Simulation summary

Q: What does ωB97X-D3(BJ) give for the addition VOCl3(g) + CH3OH(g) → V(CH3O)(OH)Cl3(g)?
A: The Hirshfeld charge of V in the first reactant is 0.45 e, the bond distance d(H–O) (reactant 2, reacting bond) is 0.96 Å and the Mayer bond order in reactant 2 of the H–O bond involved in the reaction is 0.98.